Calculated properties

an N dangling bond (backed by two Si) with added F near the interface of Si3N4 on the polar faces of Al0.25Ga0.75N, 3.3 Å into the amorphous Si3N4 from interface 1, the metal face, (0001), of Al0.25Ga0.75N against Si3N4
functional: HSE06
remark: one site in one model; shallow levels aren't counted; a lower structure may be missing; the passivant doesn't stay bonded at the defect; the defect moves or rebonds away from this site; a nearby site is lower; a lower state of another sort isn't counted
stable charge with the Fermi level at the VBM of Al0.25Ga0.75N: 0.00 e
stable charge with the Fermi level at the CBM of Al0.25Ga0.75N: -2 e